Calculated properties

Formula & Symmetry & Theory & Result \\
\hline
SnPbSeS & C2, no. 5 & DFT-LDA & mean S–neighbor distance (6 nearest neighbors) 2.928 Å; mean Se–neighbor distance (6 nearest neighbors) 2.969 Å \\
SnPb$_{4}$S$_{5}$ & C2/m, no. 12 & GGA-PBEsol & mean S–neighbor distance (6 nearest neighbors) 2.935 Å \\